## GaAlP2 (space group P-4m2)
derived from r2SCAN and from AFQMC on cohesion (with the RPA's size correction) results
AFQMC cohesive energy density: 0.198 eV/Å³

## CuBS2 (space group No. 26)
derived from r2SCAN and from AFQMC on cohesion (with the RPA's size correction) results
AFQMC cohesive energy density: 0.309 eV/Å³